Simulation summary

BaNb$_{7}$O$_{9}$ (P4/mmm), point defect Cd$_{Nb}$ (site 3 of 3), 14.3% Cd
functional: LDA
DOS within ~0.4 eV of E$_{F}$: 0.340 states/eV per atom